First-principles data

[HSE06] orthorhombic AgInSeS (I2_12_12_1, no. 24): p-type Fermi surface complexity factor calculated with the HSE06 hybrid functional = 1.0, minimum effective mass of holes over all directions at the HSE06 level = 0.51 mₑ, largest eigenvalue of the HSE06 hole effective mass tensor = 0.89 mₑ, minimum vertical separation between the two highest valence bands near the VBM (HSE06) = 0.07 eV, assured p-type complexity factor at the HSE06 level = 1.0, assured HSE06 hole DOS effective mass = 0.71 mₑ
[r²SCAN+rVV10] Sr3Ge2O7 (P21/c): net magnetic moment μ = 0.0 μ_B/atom